DFT results

## Rh(111) on In2O3(0001) (corundum structure)
r²SCAN+rVV10 results
interfacial separation: 2.24 Å

## In$_{0.6875}$Ga$_{0.3125}$As$_{0.5}$P$_{0.5}$/InP heterojunction, (001) orientation, at the in-plane lattice constant of InP
HSE06+SOC results
conduction band offset E$_{c}$(InP) − E$_{c}$(In$_{0.6875}$Ga$_{0.3125}$As$_{0.5}$P$_{0.5}$): 0.167 eV
valence band offset E$_{v}$(In$_{0.6875}$Ga$_{0.3125}$As$_{0.5}$P$_{0.5}$) − E$_{v}$(InP): 0.272 eV
calculated E$_{g}$(In$_{0.6875}$Ga$_{0.3125}$As$_{0.5}$P$_{0.5}$): 0.945 eV
calculated E$_{g}$(InP): 1.384 eV

## Pb$_{0.5}$Ba$_{0.5}$HfO$_{3}$/BaSnO$_{3}$ heterojunction, (001) orientation, at the in-plane lattice constant of BaSnO$_{3}$
a dielectric-dependent hybrid+SOC results
remark: this method failed a lab check: barrier for electrons
conduction band offset E$_{c}$(BaSnO3) − E$_{c}$(Pb0.5Ba0.5HfO3): -2.318 eV

## In0.6875Ga0.3125As/In0.8125Al0.1875As0.75P0.25 on InP(001)
HSE06+SOC results
conduction band offset E$_{c}$(In$_{0.8125}$Al$_{0.1875}$As$_{0.75}$P$_{0.25}$) − E$_{c}$(In$_{0.6875}$Ga$_{0.3125}$As): 0.312 eV
valence band offset E$_{v}$(In$_{0.6875}$Ga$_{0.3125}$As) − E$_{v}$(In$_{0.8125}$Al$_{0.1875}$As$_{0.75}$P$_{0.25}$): 0.197 eV
calculated E$_{g}$(In$_{0.6875}$Ga$_{0.3125}$As): 0.477 eV
calculated E$_{g}$(In$_{0.8125}$Al$_{0.1875}$As$_{0.75}$P$_{0.25}$): 0.986 eV

## InAs/InP0.3125As0.6875 heterojunction, (001) orientation, at the in-plane lattice constant of InP0.3125As0.6875
HSE06+SOC results
conduction band offset E$_{c}$(InP0.3125As0.6875) − E$_{c}$(InAs): 0.141 eV
valence band offset E$_{v}$(InAs) − E$_{v}$(InP0.3125As0.6875): 0.153 eV
calculated E$_{g}$(InAs): 0.310 eV
calculated E$_{g}$(InP0.3125As0.6875): 0.605 eV

## Pnma BaCO3(001) on Pc Ag2ZnSiS4(010)
r²SCAN+rVV10 results
ideal work of separation: 0.39 J/m²
shortest distance across the interface: 1.95 Å
interface dipole: -1.66 eV

## crystalline NiRu on amorphous HfSiO4 with 2 O/nm² between them
r2SCAN results
remark: a learned potential made the glass; this method failed its lab check
effective workfunction Φ$_{eff}$: 5.076 eV

## Cmcm Gd3NbO7(100) on Fd-3m Ca2Ta2O7(110)
r²SCAN+rVV10 results
ideal work of separation: 2.86 J/m²
shortest distance across the interface: 1.90 Å
interface dipole: -2.92 eV

## ZrTe$_{3}$/In$_{2}$AsP(001) interface
r²SCAN with HSE06 band edges results
remark: this method failed its lab check
n-type barrier height: -0.17 eV
p-type barrier height: 0.92 eV

## P63/mmc Tm(10-10) on Pmn21 Cu2CdSiSe4(110)
r²SCAN+rVV10 results
shortest distance across the interface: 2.68 Å
interface dipole: -0.49 eV

## HfS$_{3}$ in bilayer form
r²SCAN+rVV10 results
remark: this method failed a lab check: work of separation
W$_{sep}$: 0.33 J/m²

## C2/c Ta2O5(110) on I-42d AgGaSe2(101)
r²SCAN+rVV10 results
ideal work of separation: 0.73 J/m²
shortest distance across the interface: 1.87 Å
interface dipole: -1.09 eV

## F-43m ZnTe(100) on F-43m AlSb(100), fit 2
r²SCAN+rVV10 with HSE06 band edges results
valence band offset E$_{v}$(ZnTe) − E$_{v}$(AlSb): 0.01 eV

## 4H-SiC–Si$_{0.1}$Sn$_{0.9}$O$_{2}$ interface
r2SCAN results
remark: a learned potential made the glass
gate insulator density ρ$_{ins}$: 5.418 g/cc
electronic contribution to the insulator's dielectric constant: 3.654

## interface between Ir(111) and rhombohedral trifluoride-type AlF$_{3}$(01$\bar{1}$2)
r²SCAN+rVV10 results
interfacial separation: 2.29 Å

## P63cm GdInO3(10-10) on F-43m GaN(100)
r²SCAN+rVV10 with HSE06 band edges results
remark: 4f levels left out
valence band offset E$_{v}$(GdInO$_{3}$) − E$_{v}$(GaN): -1.18 eV
conduction band offset E$_{c}$(GdInO$_{3}$) − E$_{c}$(GaN): -0.64 eV

## amorphous Hf0.5Pr0.5O1.27N0.32 on GaN
r²SCAN with hybrid band edges results
remark: a learned potential made the glass; this method failed a lab check: barrier for electrons; 4f levels left out
conduction band offset (CBO, Hf$_{0.5}$Pr$_{0.5}$O$_{1.27}$N$_{0.32}$ minus GaN): 1.495 eV

## VSi$_{2}$/Si(111) interface
r2SCAN results
interfacial energy: 1.92 J/m²

## ScIn3 on 3C-SiC(001)
r²SCAN with HSE06 band edges results
remark: this method failed its lab check
n-type barrier height: 0.25 eV
p-type barrier height: 1.97 eV

## interface between Pb(001) and HfO$_{2}$(111) (baddeleyite type)
r²SCAN+rVV10 results
remark: this method failed a lab check: a work of adhesion's change between two substrates
ideal work of separation: 0.38 J/m²
metal–substrate work of adhesion W$_{a}$ (not exceeding 2σ_metal): 0.38 J/m²
θ$_{c}$: 100 °

## film of LaCd(111) on Nb$_{2}$O$_{5}$(100)
r²SCAN+rVV10 with HSE06 band edges results
remark: this method failed a lab check: a barrier's change between two metals on one substrate
n-type barrier height: 0.22 eV
p-type barrier height: 3.88 eV

## amorphous SiO2/largely crystalline HfO2 with an oxide layer of 75% In and 25% Ca
r2SCAN results
remark: a learned potential made the glass
threshold voltage shift: -0.485 V
thickness added by the inserted layer: 2.266 Å
excess energy per cation over the crystalline oxide: 0.084 eV

## P6/mmm LaCu2(0001) on Pmn21 Cu2CdSiS4(010)
r²SCAN+rVV10 with HSE06 band edges results
remark: this method failed a lab check: a barrier's change between two metals on one substrate
n-type barrier height: 0.28 eV
p-type barrier height: 2.07 eV

## CuAlSe$_{2}$(110)/cubic ZnS(110) heterointerface
r²SCAN+rVV10 with dielectric-dependent hybrid r²SCAN band edges results
remark: this method missed its lab check
conduction band offset E$_{c}$(CuAlSe$_{2}$) − E$_{c}$(ZnS): -0.05 eV

## CoTa deposited on ZrO$_{2}$
r²SCAN with HSE06 band edges results
remark: a learned potential made the glass; doubtful
p-type barrier height: 3.896 eV

## hexagonal GaN(10$\bar{1}$0)/Sb$_{2}$TeSe$_{2}$(0001) heterointerface
r²SCAN+rVV10 with HSE06 band edges results
valence band offset E$_{v}$(GaN) − E$_{v}$(Sb$_{2}$TeSe$_{2}$): -1.15 eV
conduction band offset E$_{c}$(GaN) − E$_{c}$(Sb$_{2}$TeSe$_{2}$): 1.55 eV

## interface between In(101) and TiSi-terminated Mn5Si3-type Ti$_{5}$Si$_{3}$(10$\bar{1}$1)
r²SCAN+rVV10 results
ideal work of separation: 1.99 J/m²
metal–substrate work of adhesion W$_{a}$ (not exceeding 2σ_metal): 1.03 J/m²
θ$_{c}$: 0 °
interfacial separation: 1.57 Å

## TeO$_{2}$(100)/Cu(111) stack
r²SCAN+rVV10 results
remark: this method missed its lab check
film ε$_{∞}$,zz (z along the surface normal): 5.03

## interface between Rh(001) and CrB-type VB(101)
r²SCAN+rVV10 results
interfacial separation: 1.39 Å

## β-Ga1.75In0.25O3/β-Al0.25In0.25Ga1.5O3 heterojunction, ($\bar{2}$01) orientation, at the in-plane lattice constant of β-Ga1.75In0.25O3
a dielectric-dependent hybrid+SOC results
conduction band offset E$_{c}$(β-Al0.25In0.25Ga1.5O3) − E$_{c}$(β-Ga1.75In0.25O3): 0.145 eV
calculated E$_{g}$(β-Ga1.75In0.25O3): 4.757 eV
calculated E$_{g}$(β-Al$_{0.25}$In$_{0.25}$Ga$_{1.5}$O$_{3}$): 4.881 eV

## interface between Ir(111) and zircon-type HfSiO$_{4}$(100)
r²SCAN+rVV10 results
interfacial separation: 2.02 Å

## film of Ti$_{2}$AlC(0001) on NaNO$_{3}$(11$\bar{2}$0)
r²SCAN+rVV10 with HSE06 band edges results
remark: this method failed a lab check: a barrier's change between two metals on one substrate
n-type barrier height: 1.37 eV
p-type barrier height: 3.76 eV